DFT results

r2SCAN+rVV10 run on In2S3 (monolayer, structure type α-In2Se3), at -2% biaxial strain, uniform polarization reversal at fixed lattice, starting with the fourfold metal below and sixfold above, s is the path length over all atoms (remark: not checked against measurements) finished: energy relative to the start at s = 5.31 Å = 0 meV per 5-atom cell